1. HfZrTiPd4As4 (Pm, No. 6): r2SCAN EFG tensor eigenvalue Vzz for Hf -8.42 ×10²¹ V/m², asymmetry parameter η of the Hf EFG tensor 0.24, size of the Hf NMR quadrupolar coupling CQ 686 MHz, highest nuclear quadrupole resonance frequency of hafnium 146 MHz, EFG tensor eigenvalue Vzz for Zr 4.58 ×10²¹ V/m², asymmetry parameter η of the Zr EFG tensor 0.81
2. InF3 (indium fluoride) (Pnma, No. 62): r2SCAN electron band mass 0.51 m0
3. C22H36CoN6O12 (P-1, No. 2): r2SCAN+rVV10 shifted to the HSE06 gap direct absorption onset at α = 1 μm⁻¹ 4.32 eV, calculated blueshift of the absorption onset from the bandgap 0.37 eV, direct absorption onset at α = 10 μm⁻¹ 5.56 eV, direct absorption coefficient at 589 nm 0.00 per μm, theoretical maximum power conversion efficiency of a 0.5 μm thick solar cell from direct absorption 0.0 %
4. BaIn2Ga4 (Immm): r2SCAN calculated bandgap 0.00 eV
5. Ti3Pd4Cu2 (C2/c, No. 15): r2SCAN nearest-neighbour Cu–Cu distance 2.55 angstrom, Pd–Cu nearest-neighbor distance 2.60 angstrom, Ti–Cu nearest-neighbor distance 2.60 angstrom, Ti–Pd nearest-neighbor distance 2.61 angstrom
6. ScMg2Sn2 (Cmcm, No. 63): r2SCAN partial DOS of Sc 3d states at EF per eV and Sc atom 0.66, partial DOS of Sn 5s states at EF per eV and Sn atom 0.041, partial DOS of Sn 5p states at EF per eV and Sn atom 0.26
7. NaGaSiO4 (P63, No. 173): r2SCAN + spin-orbit coupling valence-band spin splitting Δv 0.00 meV, conduction-band spin splitting 0.00 meV
8. Tl3NpBr2F6 (P-3m1, No. 164): r2SCAN magnitude of the Np spin magnetic moment with spin-orbit coupling 1.65 Bohr magnetons, total spin magnetization with SOC 1.87 μB per formula unit
9. AgInMo2O8 (silver indium molybdate) (P-3m1, No. 164): HSE06 calculated bandgap 4.70 eV [lab value: AgInMo2O8 (phase not stated): optical gap 2.25 eV (powder, nanostructure, hydrothermal nanosheets, UV-vis diffuse reflectance)]
10. Sc3PtAl3Si2 (P-62m, No. 189): r2SCAN interband ε2 at 3 eV 15, interband ε2 at 5 eV 8.9
11. Ti5Fe4Sb4 (R3m, No. 160): HSE06 calculated bandgap 0.00 eV
12. CaFeO(AsO4) (P212121, No. 19): HSE06 calculated minimum vertical gap between the valence and conduction bands 3.38 eV